Computed values

Calculations on the etch step (*Si)2(*SiH)Si(OH) + HF(g) → (*Si)(*SiH)SiF(OH) + *SiH (HF breaking the Si-Si back bond) on Si(100)-(2×1), with one OH and one H on each dimer, and every OH on the same side of the row (1.18 nm² cell) with RPBE//r2SCAN+rVV10 (remark: not checked against measurements) yield an initial-state adsorption energy E_ads (negative values indicate binding) of -0.38 eV, an energy change from the separated reactants to the product of -0.30 eV and a ΔE (separated reactants → product, best site) of -0.37 eV.